First-principles data

Within r²SCAN, Pr₂MoB₂O₉ (P-1) is found to have a nearest neighbours (B–O) of 1.35 Å, a nearest neighbours (Mo–O) of 1.75 Å and a nearest neighbours (Pr–O) of 2.39 Å.

Rb2AgYCl6 (P21/c) was studied in r2SCAN+rVV10, where its field gradient Vzz (Rb) equals 1.56 ×10²¹ V/m², its field gradient's asymmetry (Rb) equals 0.63, its quadrupole coupling size (Rb) equals 5.03 MHz, its highest NQR line (Rb) equals 2.68 MHz, its field gradient Vzz (Ag) equals -0.69 ×10²¹ V/m² and its field gradient's asymmetry (Ag) equals 0.31.